SnSbTe3 (space group P21/m) by DFT (r2SCAN) → bulk modulus 24 GPa
monoclinic HfZrO4(102) [ferroelectric hafnia (210)] with a RuP2(001) overlayer, lattice match 3 by r2SCAN+rVV10 → work of separation 1.37 J/m², shortest distance across 1.72 Å, interface dipole 1.47 eV
NdMg2(100) with a Ni3Sn4(001) overlayer by r2SCAN+rVV10 → work of separation 2.20 J/m², shortest distance across 2.56 Å, contact potential 1.31 eV
cubic LaAlO3(100) with a Ni3Ge(100) overlayer by r2SCAN+rVV10 → shortest distance across 1.89 Å, interface dipole 2.32 eV
Ba3V2O8(0001) with an Au(111) overlayer by r2SCAN+rVV10 → shortest distance across 3.19 Å, interface dipole 1.48 eV
Al0.125Ga0.875As/In0.1875Ga0.8125As on GaAs(110) by HSE06 + spin-orbit coupling → electron barrier from the first layer into the second -0.212 eV, hole barrier from the first layer into the second -0.172 eV, calculated first layer's gap 1.44 eV, calculated second layer's gap 1.06 eV
Fm-3m Ag(100) on Cmcm HfSi2(010) by r2SCAN+rVV10 → work of separation 2.30 J/m², shortest distance across 2.49 Å, contact potential 0.0431 eV
2D heterostructure MoxW1−xSe2 (x = 0.5)/MoSSe by r2SCAN+rVV10 → binding energy 17.5 meV/Å², spacing 3.54 Å, interface dipole 0.0135 eV
Fm-3m Al(110) on P-3m1 La2O2Se(0001), fit 4 by r2SCAN+rVV10 → shortest distance across 1.83 Å, interface dipole 1.99 eV
Rh3Ir2 (space group P21/m) by DFT (r2SCAN) → volume 13.9 Å³ per atom
Ca4As2O(001) covered by V5Si3(100) by r2SCAN+rVV10 with HSE06 band edges (remark: this method failed a lab check: a barrier's change between two metals on one substrate) → electron barrier 0.202 eV, hole barrier 1.66 eV
Ga2AsP(112) [zincblende (110)] with a NaCl(110) overlayer, lattice match 3 by r2SCAN+rVV10 → work of separation 0.700 J/m², shortest distance across 2.54 Å, interface dipole -1.53 eV
YN(100)/CaO(100) interface by r2SCAN+rVV10 with HSE06 band edges → valence offset (film less substrate) 2.61 eV, conduction offset (film less substrate) -1.64 eV
Fm-3m Pd(100) on I4/mcm TlInSe2(100) by r2SCAN+rVV10 → shortest distance across 2.40 Å, interface dipole 0.379 eV
monoclinic BiVO4(010) with a Cs2PtCl6(100) overlayer by r2SCAN+rVV10 → work of separation 0.199 J/m², shortest distance across 3.08 Å, interface dipole -0.440 eV
Ge(111) with an InGaO3(0001) overlayer, lattice match 2 by r2SCAN+rVV10 → work of separation 1.52 J/m², shortest distance across 1.86 Å, interface dipole -0.865 eV
cubic SrZrO3(100) with a Ru(10-10) overlayer by r2SCAN+rVV10 (remark: this method failed a lab check: work of separation) → work of separation 2.19 J/m²
PtAs2(100)/PtP2(100) interface by r2SCAN+rVV10 with HSE06 band edges → valence offset (film less substrate) 0.245 eV
RbCl(110)/ZrS3(001) interface by r2SCAN+rVV10 with HSE06 band edges → valence offset (film less substrate) -0.422 eV, conduction offset (film less substrate) 3.90 eV
ScN(100)/tetragonal GeO2(100) interface, lattice match 2 by r2SCAN+rVV10 with HSE06 band edges → valence offset (film less substrate) 3.78 eV, conduction offset (film less substrate) 0.955 eV
Pnma GeSe(100) on P41212 TeO2(100) by r2SCAN+rVV10 with HSE06 band edges → valence offset (film less substrate) 2.35 eV, conduction offset (film less substrate) -0.439 eV
P63/mcm Sc5Si3(10-10) on Pnma GdScO3(001) by r2SCAN+rVV10 (remark: this method failed a lab check: work of separation) → work of separation 2.41 J/m²
Sr2ZnN2(001) with a Ni3B(010) overlayer by r2SCAN+rVV10 (remark: this method failed a lab check: work of separation) → work of separation 2.26 J/m²
F-43m BeS(110) on R-3 ZnTiO3(01-15), fit 3 by r2SCAN+rVV10 with HSE06 band edges → valence offset (film less substrate) 1.69 eV, conduction offset (film less substrate) 1.01 eV